Calculated properties

compound; case; method; distance from the Se atom to its nearest neighbour, O (charge +6) [Å]; displacement of the Se atom from the lattice site (charge +6) [Å]; distance from the Se atom to its nearest neighbour, O (charge +4) [Å]; displacement of the Se atom from the lattice site (charge +4) [Å]; distance from the Se atom to its nearest neighbour, O (charge +2) [Å]; displacement of the Se atom from the lattice site (charge +2) [Å]
baddeleyite (zirconium dioxide); oxygen-site selenium, Wyckoff position 4e, coordinated by 3 Zr and 1 O at an average distance of 2.21 Å; DD-RSH-CAM; 1.70; 1.81; 1.75; 1.84; 1.85; 1.40